DFT results

An O atom (bonded to 1 In, 1 Ga and 1 Zn; 3.11 Å from the defect) at an O vacancy holding two H (charge 0; as two H on metals; the missing O was bonded to 1 In and 2 Ga; nearest metals Ga at 1.6 Å, In at 2.2 Å, Ga at 2.5 Å, Zn at 2.9 Å and Ga at 3.6 Å) in InGaZnO4 in a low-density amorphous state at 5.53 g/cm³ was studied in DFT (r2SCAN) (remark: such values missed their lab check; a learned potential made the glass), where its oxygen-17 quadrupolar coupling C_Q equals -4.22 MHz and its quadrupolar asymmetry parameter η_Q equals 0.83.